tetragonal Mg2ZrRh3 in P4/mmm, no. 123 was studied in DFT-r2SCAN, where its avg. Bader charge (Mg) equals 1.58 e, its avg. Bader charge (Zr) equals 1.64 e and its avg. Bader charge (Rh) equals -1.60 e.